According to PBEsol ΔSCF on r2SCAN geometries, Ga-site Si next to Ga-site Zn (Si(Ga)–Zn(Ga)) in CuAu-I ordered In0.5Ga0.5As (In and Ga in alternate (001) planes (the real alloy is mostly random), charge 0, atom: Zn with 4 As at 2.46 to 2.53 Å, part of the defect) (remark: such values missed their lab check, which had only other elements; one k-point can split like atoms by about 0.3 eV) has a Zn 2p BE shift referenced to the zinc-on-gallium defect with charge -1 of 0.26 eV.
At the r2SCAN with a full core hole level, an O atom (neighbours Ga at 1.85 Å (which has 4 O), Ga at 1.89 Å (4 O), In at 2.09 Å (5 O)) in amorphous InGaZnO4 generated with a cooling rate of 270 K/ps (melt-quench model no. 6, without defects, 1 eV smearing, energy calibration from the experimental ZnO peak position) (remark: not checked against measurements; a learned potential made the glass) shows an O K-edge XAS peak cross-section (1st of 3 peaks) of 1.28 Mb, an O K-edge XANES peak height (absolute cross section, 2nd of 3 peaks) of 0.52 Mb and an O K-edge XAS peak height (absolute cross section, 3rd of 3 peaks) of 0.51 Mb.